1. β-gallium oxide (C2/m, monoclinic), V(Ga), at the Ga site with 4 O neighbors (average distance 1.84 Å), spin moment 1 μB in the -2 charge state and 0 μB in the -3 charge state, with the -2 charge state in a metastable structure: HSE (remark: one charge is never the lowest (negative U); such energies were too low in their lab check) vertical emission energy for radiative electron capture at charge state -2 0.93 eV, vertical electron photoionization energy of the defect in charge state -3 3.29 eV
2. rutile titanium dioxide (P42/mnm, tetragonal), Ag(Ti), N↑ − N↓ equivalent to 1 μB at q = -2 and 0 μB at q = -3: HISS (remark: depends on the cell's size; the host also self-traps holes; such values missed their lab check) vertical transition energy for radiative hole capture, initial charge state -3 1.49 eV, vertical valence-band-to-defect transition energy, initial charge -2 3.37 eV
3. monoclinic hafnium oxide, Te(O), O site in a shell of 3 Hf, mean radius 2.08 Å, charge states +2 and +1 with net moments of 0 μB and 1 μB respectively: DD-r2SCAN (remark: it has rearranged away from the named sites; a lower electronic state was found; one charge is never the lowest (negative U); the host also self-traps holes; such values missed their lab check) vertical transition energy for radiative hole capture, initial charge state +1 1.74 eV, vertical valence-band-to-defect transition energy, initial charge +2 5.31 eV
4. 4H-silicon carbide, As(Si)-V(C) associate, at h-C and h-Si lattice sites, total magnetization 1 μB for q = +2 and 0 μB for q = +1: HSE (remark: such energies were too low in their lab check) vertical emission energy for radiative electron capture at charge state +2 1.84 eV, vertical electron photoionization energy of the defect in charge state +1 2.73 eV, vertical transition energy for radiative hole capture, initial charge state +1 0.41 eV, vertical valence-band-to-defect transition energy, initial charge +2 1.30 eV
5. monoclinic InGaZnO4 (IGZO) (P2/m, monoclinic), V(In), cation-ordered structure, In site coordinated by 6 O, average distance 2.19 Å, total magnetic moment 1 μB for q = 0 and 2 μB for q = -1, metastable configuration for q = 0: HISS (remark: may be a broken-symmetry spin state; one charge is never the lowest (negative U); such values missed their lab check) vertical emission energy for radiative electron capture at charge state 0 1.33 eV, vertical valence-band-to-defect transition energy, initial charge 0 2.71 eV
6. hexagonal gallium nitride, F(N)-V(Ga) associate, N↑ − N↓ equivalent to 1 μB at q = +2 and 2 μB at q = +1: HSE (remark: the spin is unsure; may be a broken-symmetry spin state; such energies were too low in their lab check) vertical emission energy for radiative electron capture at charge state +2 2.25 eV, vertical valence-band-to-defect transition energy, initial charge +2 0.96 eV
7. diamond cubic Si (Fd-3m), interstitial Hf, net spin 2 μB at charge +2 and 3 μB at charge +1: DD-r2SCAN (remark: the spin is unsure; such values missed their lab check) vertical emission energy for radiative electron capture at charge state +2 0.78 eV, vertical electron photoionization energy of the defect in charge state +1 0.94 eV, vertical transition energy for radiative hole capture, initial charge state +1 0.21 eV, vertical valence-band-to-defect transition energy, initial charge +2 0.37 eV
8. diamond-cubic germanium (Fd-3m, cubic), Mn(i), N↑ − N↓ equivalent to 5 μB at q = +2 and 4 μB at q = +1: DD-r2SCAN (remark: such values missed their lab check) vertical emission energy for radiative electron capture at charge state +2 0.28 eV, vertical electron photoionization energy of the defect in charge state +1 0.42 eV, vertical transition energy for radiative hole capture, initial charge state +1 0.28 eV, vertical valence-band-to-defect transition energy, initial charge +2 0.43 eV
9. alpha-quartz silica (P3221, trigonal), Ga(Si), total spin moment of 2 μB in the +1 charge state and 1 μB in the 0 charge state, with a metastable structure in the 0 charge state: r²SCAN (remark: one charge would lose its carrier to a band; such energies were too low in their lab check) vertical emission energy for radiative electron capture at charge state +1 6.40 eV, vertical valence-band-to-defect transition energy, initial charge +1 0.21 eV
10. wurtzite aluminum nitride (P63mc, hexagonal), Si(N), N↑ − N↓ equivalent to 2 μB at q = +3 and 3 μB at q = +2: HSE (remark: one charge is never the lowest (negative U); the spin is unsure; a lower electronic state was found; such energies were too low in their lab check) vertical emission energy for radiative electron capture at charge state +3 1.88 eV, vertical valence-band-to-defect transition energy, initial charge +3 3.71 eV
11. monoclinic HfZrO4 (HZO) (Pc, monoclinic), W(Hf), N↑ − N↓ equivalent to 1 μB at q = -3 and 0 μB at q = -4: DD-r2SCAN (remark: the host also self-traps holes; such values missed their lab check) vertical transition energy for radiative hole capture, initial charge state -4 4.63 eV
12. β-silicon nitride, V(N), N site in a shell of 3 Si, mean radius 1.73 Å, charge states +2 and +1 with net moments of 1 μB and 0 μB respectively: r²SCAN (remark: one charge is never the lowest (negative U); one charge would lose its carrier to a band; such energies were too low in their lab check) vertical emission energy for radiative electron capture at charge state +2 3.96 eV, vertical valence-band-to-defect transition energy, initial charge +2 1.03 eV
13. sinoite (disilicon dinitride oxide), Zn(Si), total spin moment of 3 μB in the +1 charge state and 2 μB in the 0 charge state, with a metastable structure in the 0 charge state: HSE (remark: the spin is unsure; such energies were too low in their lab check) vertical emission energy for radiative electron capture at charge state +1 5.24 eV, vertical valence-band-to-defect transition energy, initial charge +1 1.36 eV
14. zinc-blende gallium phosphide, O(P), N↑ − N↓ equivalent to 1 μB at q = 0 and 0 μB at q = -1: HISS (remark: such values missed their lab check) vertical emission energy for radiative electron capture at charge state 0 0.25 eV, vertical electron photoionization energy of the defect in charge state -1 2.07 eV, vertical transition energy for radiative hole capture, initial charge state -1 0.47 eV, vertical valence-band-to-defect transition energy, initial charge 0 2.29 eV
15. zircon-type hafnium silicate, V(Hf), N↑ − N↓ equivalent to 1 μB at q = -3 and 0 μB at q = -4: HSE (remark: one charge is never the lowest (negative U); such energies were too low in their lab check) vertical emission energy for radiative electron capture at charge state -3 3.74 eV, vertical electron photoionization energy of the defect in charge state -4 6.21 eV, vertical transition energy for radiative hole capture, initial charge state -4 1.03 eV, vertical valence-band-to-defect transition energy, initial charge -3 3.50 eV
16. m-zirconia, Rh(Zr), N↑ − N↓ equivalent to 0 μB at q = -1 and 1 μB at q = -2: HSE (remark: one charge is never the lowest (negative U); such energies were too low in their lab check) vertical emission energy for radiative electron capture at charge state -1 0.06 eV, vertical electron photoionization energy of the defect in charge state -2 2.64 eV
17. zinc-blende SiGe, V(Ge), chemically ordered alloy, total spin moment of 1 μ_B in the -1 charge state and 2 μ_B in the -2 charge state: HSE (remark: the same atoms are lower as another defect; the spin is unsure; such energies were too low in their lab check) vertical emission energy for radiative electron capture at charge state -1 0.09 eV, vertical electron photoionization energy of the defect in charge state -2 0.45 eV, vertical transition energy for radiative hole capture, initial charge state -2 0.64 eV, vertical valence-band-to-defect transition energy, initial charge -1 1.00 eV
18. bixbyite indium oxide (Ia-3, cubic), O(i), N↑ − N↓ equivalent to 1 μB at q = -1 and 0 μB at q = -2: HISS (remark: one charge is never the lowest (negative U); the host also self-traps holes; such values missed their lab check) vertical transition energy for radiative hole capture, initial charge state -2 1.13 eV